At the r2SCAN+rVV10 level, a shorted MIM capacitor with a wurtzite AlN(0001) dielectric and Mo(110) electrodes (10 cation planes thick, bcc Mo strained to fit the film, abrupt single-domain model, planes counted from the interface that the polarization points away from) (remark: not checked against measurements) shows an average cation Bader charge in cation layer 7 of 2.40 e, an average cation Bader charge in cation layer 8 of 2.40 e, an average cation Bader charge in cation layer 9 of 2.39 e and an average cation Bader charge in cation layer 10 of 2.16 e.